We ran LAK on r²SCAN geometries on an O atom (of a hydroxyl; neighbours Zn at 2.05 Å (which has 4 O), Zn at 2.05 Å (4 O), Ga at 2.19 Å (5 O); H at 0.977 Å; 0.98 Å from the defect) at interstitial H (charge +1; as a hydroxyl; nearest metals Zn at 2.4 Å, Zn at 2.4 Å, Zn at 2.5 Å, Ga at 2.6 Å and Ga at 2.7 Å) in amorphous Ga-Zn oxide (Ga:Zn = 1:1) (remark: such values missed their lab check; a learned potential made the glass; includes a lasting rearrangement of the glass) and found that its ¹⁷O quadrupolar coupling constant C_Q is -5.67 MHz and its quadrupole asymmetry parameter η is 0.44.